PBEsol predicts that rhombohedral ordered Sn<sub>0.5</sub>Si<sub>2.5</sub>N<sub>4</sub> (R-3m) has a volume per atom of 9.1 Å3/atom.
PET-MAD-S 1.6 (machine-learned potential) predicts that InGa3Al2N6 (P3m1) (remark: without LO-TO splitting) has a highest optical phonon frequency at Γ of 793 cm-1.